Simulation summary

## Cu3Ni3S8 in No. 166
r2SCAN results
average Bader charge of Cu: 0.66 e
average Bader charge of Ni: 0.77 e
average Bader charge of S: -0.54 e

## KPtPS4 in No. 140
r2SCAN+rVV10 results
electron band mass: 0.68 m_e